DFT results

At the r2SCAN+rVV10 level, Si₀.₅C₀.₅:H glass (8 at.% H, 2.660 g/cm3) (remark: a learned potential made the glass) shows a pressure (p) of -7.9 GPa.